First-principles data

Q: What does r²SCAN give for In at the Σ3 (111)[1-10] symmetric tilt grain boundary in bcc Mo (substituting for Mo 2.9 Å from the boundary plane, one solute atom per 0.69 nm²) (remark: this method missed its lab check)?
A: The ΔE_seg (bulk Mo substitutional reference, negative = exothermic segregation) is -0.02 eV.